DFT results

Compound; Case; Method; Remark; Stable defect charge at EF − EV = 0, with EV that of GaN [e]
N vacancy near the interface of Si3N4 on the polar faces of GaN; amorphous Si3N4 on GaN(0001) (Ga face), interface no. 1, 3.7 Å from the interface into the Si3N4, site with 3 Si nearest neighbours; TASK; "one site in one model; shallow levels aren't counted; a nearby site is lower; a lower state of another sort isn't counted; the defect moves or rebonds away from this site; includes a wider rearrangement of the stack; probably a metastable form"; 3